Calculated properties

dielectric-dependent r²SCAN hybrid on r²SCAN geometries predicts that Si-site O at a full 60° dislocation in Si in Fd-3m, no. 227 (Burgers vector 1/2⟨110⟩, line along ⟨110⟩, glide plane (111), core structure: glide set, with a 5/7 ring and its core atoms paired along the line, one defect per 15.4 Å of line) (remark: the same calculation in r2SCAN missed its lab check) has a binding energy to the dislocation (positive if they attract, charge 0) of 3.08 eV.
LAK on r²SCAN geometries predicts that an In atom (neighbours O at 2.03, 2.19, 2.32, 2.34 and 2.37 Å; nearest metal Ga at 3.19 Å; 1.83 Å from the defect) at an O vacancy (charge +1; the missing O was bonded to 1 In and 2 Ga; nearest metals Ga at 1.6 Å, In at 1.8 Å, Ga at 2.6 Å, Ga at 3.3 Å and In at 3.4 Å) in In-Ga-O in the amorphous phase (In:Ga at. ratio 1:2) (remark: a learned potential made the glass; this form is never the stable one in HSE06) has a net s spin on the atom (in its PAW sphere) of 0.038 electrons, a net p spin on the atom (in its PAW sphere) of 0.049 electrons and a net d spin on the atom (in its PAW sphere) of 0.011 electrons.
DD-r²SCAN gives a Ta–La defect pair (TaHf–LaHf) in HfZrO4 in Pc, no. 7 (alloy with ordered site occupancies, energetically preferred defect structure taken separately for each charge) (remark: the spin is unsure; not checked against measurements) a relaxation volume (charge -2, Fermi level at the valence band top) of 14.1 Å³, a relaxation volume (charge -2, Fermi level at the conduction band bottom) of 9.8 Å³, a slope of the formation energy with tensile biaxial strain in the (001) plane (charge -2, Fermi level at the valence band top) of -177 meV/% and a slope of the formation energy with tensile strain under uniaxial stress along [100] (charge -2, Fermi level at the valence band top) of -28 meV/%.
HSE06 on r²SCAN geometries gives an O atom (bonded to 3 Ga at 1.89 to 2.00 Å) in Ga-Zn-O in the amorphous phase (Ga:Zn at. ratio 2:1) (defect-free, melt-quenched sample 7) (remark: such values missed their lab check; a learned potential made the glass) a quadrupole coupling C_Q of ¹⁷O of 5.88 MHz.
HSE06 (partly with r²SCAN force constants) + T-matrix gives vanadium on the In site in cubic InAs in F-43m, no. 216 (neutral defect with 2 unpaired electrons) (remark: not checked against measurements; leaves out scattering by the defect's spin or reorientation) a lowest resonant phonon-scattering frequency (sharp or broad, from the scattering phase shifts) of 2.5 THz.
TASK predicts that an O vacancy near the interface of amorphous HfO2 on amorphous Al2O3 (5.5 Å into the amorphous HfO2 from interface 1, at a site bonded to 3 Hf) (remark: one site in one model; a metastable level in HSE06; not converged with the cell's size; the same calculation in HSE06 missed its lab check) has a transition level above valence band of amorphous HfO2 (+1/0) of 3.79 eV.
HSE06 predicts that nitrogen vacancy near the a-Al2O3/a-Si3N4 interface (distance to interface 2 = 1.8 Å, in a-Si3N4, Si coordination number 3) (remark: one site in one model; this method missed its lab check) has a transition level above valence band of amorphous Si3N4 (+1/0) of 2.84 eV, a transition level below conduction band of amorphous Si3N4 (+1/0) of 1.60 eV, a transition level above valence band of amorphous Al2O3 (+1/0) of 4.98 eV, a transition level below conduction band of amorphous Al2O3 (+1/0) of 0.46 eV, a transition level above valence band of amorphous Si3N4 (0/-1) of 2.92 eV and a transition level below conduction band of amorphous Si3N4 (0/-1) of 1.52 eV.
ωB97X-D3(BJ) gives the CuI···SiF2 reactant complex on the gas-phase insertion pathway to Cu(SiF2I) (S = 0) an entropy at 298 K and 1 bar relative to the separated reactants of -144.1 J/(mol K) and a total Hirshfeld charge on the first reactant's atoms of -0.15 e.
rev-vdW-DF2 predicts that a single platinum adatom on a bare RuAl(110) surface has a distance to the nearest Al atom (at the easiest hop's saddle) of 2.33 Å, a height above the clean surface's outermost atom (at the easiest hop's saddle) of 1.85 Å, a Bader charge (at the easiest hop's saddle) of -0.92 e and a magnitude of its Hirshfeld spin moment (at the easiest hop's saddle) of 0.00 μB.
r²SCAN predicts that an extra C atom in amorphous MoN (in one cell, at the most stable site, with nearby atoms Mo 2.06, Mo 2.12, Mo 2.16, Mo 2.18, Mo 2.22, Mo 2.31 Å away) (remark: a most stable site has a host atom moved to another place, and a lower one may have been missed; a learned potential made the glass) has a vibrational frequency of C in the fixed host (lowest of three modes) of 397 cm⁻¹, a vibrational frequency of C in the fixed host (middle of three modes) of 625 cm⁻¹ and a vibrational frequency of C in the fixed host (highest of three modes) of 692 cm⁻¹.
r²SCAN on HSE06 geometries gives a Cu–Zr defect pair (Cu_i–Zr_Si) in quartz (SiO2) in P3221, no. 154 (charge 0, spin 1/2, about C1 symmetry, nucleus: Cu with 3 O at 2.13 to 2.44 Å and 1 Zr at 2.61 Å, part of the defect and with the most spin) (remark: transition-metal guests' couplings missed their lab check; this charge is never the stable one; much of the isotropic part may be the PAW potential's error; the orbital term is left out, and may be large) an isotropic ⁶³Cu hyperfine coupling a of 4364 MHz.
LDA on r²SCAN+rVV10 geometries predicts that bulk rock salt (Fm-3m) ZnO (remark: not checked against measurements) has an energy relative to the bulk wurtzite (P63mc) phase of 216.6 meV per cation.
rev-vdW-DF2 gives Ni(CH2CHCH2)Cp adsorbed on Si-terminated NiSi2(111) precovered with 7.8 Cl per nm² (simulation cell of 1.15 nm² in the surface plane) a net Bader charge on the adsorbate of 0.36 e, a work function change on adsorption of -1.38 eV and a highest harmonic wavenumber of the adsorbate of 3158 cm-1.
r²SCAN+rVV10 predicts that polar orthorhombic (Pca21) ZrO2 with Mg on 6.25% of the cation sites and Mo on 6.25% of the cation sites (stress-free, one quasi-random Zr28Mg2Mo2O64 cell, single domain, axis 1 the long one and 3 along the polarization as counted from fluorite) (remark: not checked against measurements) has an elastic constant C44 of 80 GPa, an elastic constant C55 of 75 GPa and an elastic constant C66 of 109 GPa.
r²SCAN-D4/SMD//B3LYP-D4 predicts that the wet-etch step in which aqueous HF2⁻ and NH4⁺ together break the Si-O bond of the SiO2 model Si(OSiH3)(OH)2-OH (1 M pre-complexed etchant, +3 explicit H2O, associative route) (remark: this method missed its lab check; the vibrations don't confirm a saddle) has a Gibbs energy of the second transition state relative to the separated reactants (H transfer, 25 °C) of 29.1 kJ/mol.
a mean-field microkinetic model on RPBE//rev-vdW-DF2 (worse than guessing on published processes) predicts that thermal ALD of Ni2Si on Ni-terminated δ-Ni2Si(100) (axes b < a < c) from Ni(dmap)2, then SiH2I2 (doses: 10 Pa for 2 s then 100 Pa for 10 s, with 5 s purges, dmap: 1-dimethylamino-2-propoxide) (remark: this model missed its lab check; growth from the precursor alone may be false; the model has no sink for the precursor's carbon, so any that stays limits growth; some by-products' volatility is assumed; saturation is unsure, as dense layers rebuild the surface; no growth of Ni2Si, with solid C favoured; that may be false, as this functional puts deposition too far uphill) has a net Ni growth per cycle (300 °C) of 0.017 atoms/nm² and a net Si growth per cycle (300 °C) of 0.033 atoms/nm².
RPBE predicts that an O vacancy close to the interface of a HfO2/SiO2 gate stack on Si0.75Ge0.25(001) biaxially strained to match Si (2.6 Å into the amorphous SiO2 from interface 1, the upper (001) face of Si0.75Ge0.25 against SiO2, total charge 0, reaction: among the atoms of Si-Si + H2O, a step that breaks Si-H and O-H and forms Si-H and O-H) (remark: one path at one site in one model; a more direct path may be much lower; not checked against measurements) has a forward barrier of 2.91 eV and a reverse barrier of 2.93 eV.
TASK gives interstitial H near the interface of nitrided SiO2 on Si(110) (0.5 Å inside a-SiO2 from interface 1, coordinated by 1 N (q = +1) or 1 Si (q = -1)) (remark: one site in one model; the same calculation in HSE06 missed its lab check) a transition level above valence band of Si (+1/-1) of 0.97 eV.
r²SCAN+rVV10 gives the reaction GaCl3(g) → GaCl2* + Cl* (dissociative adsorption) at the two atoms of one dimer (bare As and bare As) on clean AlAs(001) c(4×4)β (site on the central dimer of its block, 1.28 nm² cell) a change in the cell's outward dipole (at the transition state, from the surface before the step) of -0.34 e Å, a Hirshfeld charge of the reacting Ga atom (at the transition state) of 0.34 e, a Hirshfeld charge of the reacting Cl atom (at the transition state) of -0.23 e and a change in the cell's outward dipole (with the products adsorbed, from the surface before the step) of -0.49 e Å.
PBE0-D3(BJ)/SMD//B3LYP-D4 gives the aqueous cleavage of the Si-N bond of Si(NHSiH3)(OH)2-NHSiH3 (a cluster model of silicon nitride) by the HO2⁻ anion with its O-O bond intact (3 additional explicit H₂O, etchant at 1 mol L⁻¹, associative reaction path) (remark: this method missed its lab check) a Gibbs energy of the reactant complex relative to the separated reactants (25 °C) of -13.1 kJ/mol, a Gibbs energy of the first transition state relative to the separated reactants (Si-O forms, 25 °C) of 34.0 kJ/mol, a Gibbs energy of the first intermediate relative to the separated reactants (adduct, 25 °C) of 17.5 kJ/mol, a Gibbs energy of the second transition state relative to the separated reactants (H transfer, 25 °C) of 48.1 kJ/mol, a Gibbs energy of the second intermediate relative to the separated reactants (adduct, 25 °C) of 30.0 kJ/mol and a Gibbs energy of the third transition state relative to the separated reactants (Si-N breaks, 25 °C) of 33.2 kJ/mol.
ωB97M-V//ωB97X-D3(BJ) gives the gas-phase abstraction Mo((CH3)3CN)2(N(CH3)2)2 + CH3 → Mo(CH3C(CH2)(CH3)N)((CH3)3CN)(N(CH3)2)2 + CH4 a Eckart tunneling factor at the highest transition state (100 °C) of 14, a Eckart tunneling factor at the highest transition state (200 °C) of 4.5, a Eckart tunneling factor at the highest transition state (300 °C) of 2.7 and a Eckart tunneling factor at the highest transition state (400 °C) of 2.1.
HSE06-D3(BJ)//r²SCAN+rVV10 gives the reaction O-H* + ZnEt2 → O-ZnEt* + C2H6 (first ligand exchange) on hydroxylated rutile SnO2(110), with 4.7 terminal OH and 4.7 bridging OH per nm² (1.29 nm² cell) (remark: not checked against measurements; sensitive to the slab's thickness) a reaction energy (from the separated reactants to the separated products) of -1.54 eV, a reaction energy (from the separated reactants to the separated products, at the best site found) of -1.89 eV, a reaction energy (from the separated reactants to the adsorbed products, before desorption) of -1.84 eV and a desorption energy of the gaseous product of 0.31 eV.
r²SCAN (VASP) gives C interstitial at the (111) coherent twin boundary in Au in Fm-3m, no. 225 (remark: not checked against measurements) a segregation energy (on the lowest site in the fault, negative if bound) of -0.081 eV.
r²SCAN on HSE06 geometries gives an Y–Ta defect pair (YHf–TaHf) in baddeleyite-type HfO2 (charge -1, spin 1/2, about C1 symmetry, nucleus: Hf with 7 O at 2.06 to 2.25 Å, 3.43 Å from the atom with the most spin) (remark: hardly checked against measurements for such a metal; the isotropic part lacks core polarization) an isotropic ¹⁷⁷Hf hyperfine coupling a of 10.7 MHz and an axial ¹⁷⁷Hf hyperfine coupling b (A∥ = a + 2b) of 0.41 MHz.
PBEsol ΔSCF on r²SCAN+rVV10 geometries gives an O atom (bonded to 3 Al of the surface; one of 2 alike) of the adsorbed product of the step O2 → O* + O* (O2 dissociates at its O-O bond) on bare Al(111) (coverage 0.91 per nm²) (remark: its lab check passed, but had no case like this; the product may have lower forms) a core-level O 1s binding energy (from the Fermi level, calibrated to one measured line) of 531.12 eV.
r²SCAN+rVV10//rev-vdW-DF2 predicts that the reaction SiH2Cl2* → SiH2Cl* + Cl* on Si-terminated NbSi2(10-12) precovered with 7.8 CH3 per nm² (1.53 nm² cell) (remark: the same calculation in rev-vdW-DF2 missed its lab check on clean surfaces' barriers; the surface itself rearranges; the layer rearranges into a higher form than its reference, and a lower one may exist; may include a further rebuilding of the surface; any barrier to entering the layer is left out) has an energy of the transition state relative to the gas-phase reactant of 0.69 eV.
r²SCAN predicts that interstitial O in amorphous InGaZnO4 (cooling rate of 270 × 10¹² K/s) (site average) (remark: a learned potential made the glass; not checked against measurements; it may sooner change its charge at most sites; a lower hop is often missed) has a lowest single-hop barrier (charge 0, the O-O bond passes to another pair of O) of 1.01 eV.
HSE06 ΔSCF on r²SCAN+rVV10 geometries gives a C atom (in C6H17HfN2O; bonded to 3 H and N; one of 2 alike) of the adsorbed product of the step O-Hf(NEtMe)3* + H2O → O-Hf(NEtMe)2(OH)* + HNEtMe (earlier: Hf(NEtMe)4 binds at O-H and loses NEtMe as HNEtMe) on amorphous Ta2O5 with 4.7 OH per nm² (coverage 0.79 per nm²) (remark: not checked against measurements; one small patch, and a learned potential made the glass; the surface is metastable, as it has a lower form; the product may have lower forms) a core-level C 1s binding-energy shift (relative to C bonded to 3 H and N in gaseous Hf(NEtMe)4, a mean over 4 such atoms) of -0.74 eV.
r²SCAN on HSE06 geometries predicts that a N–Sc defect pair (N_i–Sc_Al) in wurtzite AlN in P63mc, no. 186 (charge +1, spin 1, about Cs symmetry, nucleus: Sc with 6 N at 2.02 to 2.55 Å, part of the defect, 2.14 Å from the atom with the most spin) (remark: not checked against measurements) has a quadrupole coupling eQVzz/h of ⁴⁵Sc of -39.4 MHz.
r²SCAN predicts that an O atom (bonded to 1 Ga and 3 Zn; 2.69 Å from the defect) at an O vacancy (charge 0; the missing O was bonded to 1 In, 1 Ga and 2 Zn; nearest metals In at 1.7 Å, Zn at 1.9 Å, Zn at 2.2 Å, Ga at 2.6 Å and In at 3.6 Å) in amorphous In-Ga-Zn oxide (In:Ga:Zn = 3:2:1) (remark: not checked against measurements; a learned potential made the glass; includes a lasting rearrangement of the glass; with the core hole its sign may differ) has an initial-state O 1s binding-energy shift (relative to its element's mean in the defect-free film) of 0.28 eV and an initial-state O 1s binding-energy shift (relative to the same atom without the defect) of 0.29 eV.
r²SCAN predicts that α-phase Ga2O3 (R-3c) where Al occupies 1.56% of the Ga sites, dopant density 6.5 × 10²⁰ cm⁻³ (neutral dopants in a periodic supercell, undoped r2SCAN lattice parameters, without SOC) (remark: not checked against measurements) has a band velocity relative to the undoped band's (corrected for the array's band folding, conduction band, at the level that one electron per dopant would reach) of 0.99, a spectral weight kept by the unfolded band (conduction band, at the level that one electron per dopant would reach) of 100 %, a share of the band on Al (conduction band, at the level that one electron per dopant would reach) of 0.2 % and a share of the band on the replaced atom before doping (conduction band, at the level that one electron per dopant would reach) of 0.8 %.
r²SCAN molecular dynamics gives a knocked-on aluminum atom in AlSb in F-43m, no. 216 (144-atom simulation box at 0 K, 4 bonded Sb neighbours, impulse along [0.27 -0.77 1] at 48° to the direction towards one of them, Al atom 4.2 Å forward along the recoil axis and 1.1 Å off it) (remark: not checked against measurements; from the kinematics of one head-on collision with a free atom) a minimum Xe ion energy to give the threshold recoil (for any lasting damage) of 16.8 eV and a minimum electron energy to give the threshold recoil (for any lasting damage) of 106 keV.